Calculated properties

Ga5P3Se3 [Pmm2] by r²SCAN+rVV10 => D_calc 4.64 g/cc, ΔE vs. competing phases 5 meV per atom, cohesive energy per atom 3.67 eV atom⁻¹
NbPt6Ga [P4/mmm] by r2SCAN => D_calc 18.04 g/cc, ΔE vs. competing phases 4 meV per atom, cohesive energy per atom 6.03 eV atom⁻¹, DOS at the Fermi level 0.22 per eV per atom
C4PtTh6 [Cmcm] by r²SCAN+rVV10 => D_calc 11.65 g/cc, ΔE vs. competing phases -10 meV per atom, cohesive energy per atom 7.40 eV atom⁻¹, DOS at the Fermi level 0.73 per eV per atom
B4Ti3 [Immm] by r2SCAN => D_calc 4.58 g/cc, ΔE vs. competing phases -3 meV per atom, cohesive energy per atom 6.54 eV atom⁻¹, DOS at the Fermi level 0.30 per eV per atom; vs expt.: density 4.56 g/cm³ (orthorhombic, theoretical (X-ray) density)